UIr3 [Pm-3m] by r2SCAN => formation energy -0.7 eV per atom
CaNbN₂ [R3̄m, rhombohedral] by r2SCAN => formation energy -1.4 eV per atom
Cr₄RhIr [F4̄3m, cubic] by r2SCAN => formation energy 0.1 eV per atom
HfPd₆Ag [P4/mmm, tetragonal] by r2SCAN => formation energy -0.5 eV per atom
AgBi₄Te₇ [P3̄m1, trigonal] by r2SCAN+rVV10 => formation energy -0.2 eV per atom
Ag₂Hg₃US₆ [C2/m, monoclinic] by r2SCAN+rVV10 => formation energy -0.5 eV per atom
AgHg₂NpO₆ [P1̄, triclinic] by r2SCAN+rVV10 => formation energy -1.4 eV per atom
Y2Sc2Rh [C2/c] by r2SCAN => formation energy -0.4 eV per atom